{"compound": "rhombohedral Mg3Hg4Se7", "space_group": "R3m", "system": "ordering with R3m symmetry, 14% of pairs unlike", "method": "PBEsol", "volume [Å³ per atom]": 27.7}
{"compound": "trigonal GaB3N3As", "space_group": "P3m1", "method": "MS2", "theoretical band gap [eV]": 0.00}
{"compound": "trigonal Hf6PtSn", "space_group": "P-3", "system": "(0001) plane strained biaxially by +3%", "method": "r²SCAN", "volume [Å³ per atom]": 21.1}
{"compound": "trigonal disodium hexafluoroiridate (Na2IrF6)", "space_group": "P-31m", "method": "HISS", "theoretical band gap [eV]": 3.28}
{"compound": "orthorhombic LiMgCu12Al2", "space_group": "Imm2", "system": "(010) plane strained biaxially by -0.8%", "method": "PET-OMat-S (machine-learned potential)", "energy relative to the unstrained cell [meV/atom]": 1.138, "mean in-plane stress, positive in tension [GPa]": -1.872}
{"compound": "tetragonal CuYS2", "space_group": "P-4m2", "method": "PET-OMat-S (machine-learned potential)", "formation energy [eV per atom]": -1.21}
{"compound": "MgGa2GeO6", "space_group": "R3", "method": "PBEsol", "hole mass (harmonic mean over directions) [m_e]": 1.726, "median energy of the optical transitions [eV]": 9.840}
{"compound": "IrPt2PdSi4", "space_group": "Pm", "system": "-2.4% uniaxial strain along [001]", "method": "PBEsol", "lattice constant a [Å]": 5.502, "lattice constant b [Å]": 3.611, "lattice constant c [Å]": 5.830, "density [g/cm³]": 11.49, "mean distance to the nearest neighbour [Å]": 2.405, "shortest distance from Ir to its first shell of neighbours [Å]": 2.395}
{"compound": "FeCuO3", "space_group": "R-3", "method": "optPBE-vdW", "formation energy [eV per atom]": -1.15}
{"compound": "PtPdNiGa", "space_group": "Pmmm", "method": "PBEsol", "reflectance at 589 nm [%]": 67.04, "refractive index at 589 nm": 3.022, "extinction coefficient at 589 nm": 4.528, "extinction coefficient at 193 nm": 1.822}
{"compound": "rhombohedral LaFCl2", "space_group": "R3m", "method": "SCAN+rVV10", "theoretical band gap [eV]": 4.82}
{"compound": "orthorhombic Sc2ZnCoGa4", "space_group": "Amm2", "method": "SG4", "density of states within about 0.2 eV of the Fermi level [states/eV per atom]": 0.391}
{"compound": "rhombohedral Mg5Hg2Se3Te4", "space_group": "R3m", "method": "HSE06", "formation energy [eV per atom]": -0.93}
{"compound": "cubic TaCoCu4", "space_group": "F-43m", "method": "PBEsol", "density of states within about 0.2 eV of the Fermi level [states/eV per atom]": 0.413, "shear modulus (Hill average) [GPa]": 80.78, "Young's modulus (Hill average) [GPa]": 214.6, "elastic constant C11 [GPa]": 335.7, "elastic constant C12 [GPa]": 145.2, "elastic constant C44 [GPa]": 72.35}
{"compound": "Sr6Ga2O", "space_group": "Fm-3m", "method": "HSE06", "density of states within about 0.2 eV of the Fermi level [states/eV per atom]": 1.033, "elastic constant C11 [GPa]": 20.39, "elastic constant C12 [GPa]": 30.60, "elastic constant C44 [GPa]": 22.61}
{"compound": "monoclinic WTaMoNi5", "space_group": "Cm", "method": "PBEsol", "formation energy [eV per atom]": -0.05}
{"compound": "BaPdNiAl5", "space_group": "Imm2", "method": "LDA", "remark": "doubtful: it includes the strain energy of another functional's geometry", "formation energy [eV per atom]": -0.57}
{"compound": "monoclinic Mg3Gd2Co2", "space_group": "C2/m", "method": "PBEsol", "volume [Å³ per atom]": 20.3}
{"compound": "trigonal InSbS3", "space_group": "P3m1", "system": "keeping the InSbSe3 lattice", "method": "N12-SX", "theoretical band gap [eV]": 1.32}
{"compound": "BaSrTiS4", "space_group": "I4mm", "method": "HSE06", "density [g/cm³]": 3.909, "mean distance to the nearest neighbour [Å]": 2.579, "lattice constant a [Å]": 4.713, "lattice constant c [Å]": 15.34, "mean distance from the Ti site to its 6 nearest neighbours [Å]": 2.393}
{"compound": "rhombohedral MgCd5ZnTe7", "space_group": "R3m", "system": "uniaxially strained by -1% along [11-20]", "method": "r²SCAN", "mean electron effective mass [electron masses]": 0.11}
{"compound": "monoclinic PdCo2Sn4", "space_group": "C2/m", "system": "+1.6% equibiaxial strain in (100), other strain components zero", "method": "r²SCAN", "density of states within about 0.2 eV of the Fermi level [states/eV per atom]": 0.618, "energy relative to the unstrained cell [meV/atom]": 7.889, "mean in-plane stress, positive in tension [GPa]": 4.046}
{"compound": "trigonal Ag2Au", "space_group": "P-3m1", "method": "LDA", "density of states within about 0.2 eV of the Fermi level [states/eV per atom]": 0.275, "mean Fermi velocity [10⁵ m/s]": 12.82}
{"compound": "hexagonal Sr2NiCuP2", "space_group": "P-6m2", "method": "PBEsol", "volume [Å³ per atom]": 19.7}